First-principles data

According to PBEsol, Ti7CN6 (space group No. 166) has a calculated E_gap of 0.00 eV.